Calculated properties

formula & case & theory & remark & highest temperature of the ALD window, scanned from 50 to 400 °C [°C] \\
\hline
thermal ALD of Ni on Ni(111) from Ni(CH2CHCH2)Cp, then O3, then H2 & doses: 10 Pa for 2 s then 100 Pa for 10 s then 100 Pa for 10 s, with 5 s purges & a mean-field microkinetic model on r2SCAN+rVV10//rev-vdW-DF2 (worse than guessing on published processes) & this model missed its lab check; the model has no sink for the precursor's carbon, so any that stays limits growth; no sign that the precursor is stable & 400 \\
Rh(η4-C4H6)Cp/purge/O3/purge/H2/purge sequence for thermal ALD of Rh on Rh(100) & doses: 10 Pa for 2 s then 100 Pa for 10 s then 100 Pa for 10 s, with 5 s purges & a mean-field microkinetic model on rev-vdW-DF2 (worse than guessing on published processes) & this model missed its lab check; the precursor already loosens a ligand as it lands; the model has no sink for the precursor's carbon, so any that stays limits growth; no sign that the precursor is stable; saturation is unsure, as dense layers rebuild the surface; the precursor may go on decomposing, so the real window may end far lower; the film may be impure; the window has gaps & 400 \\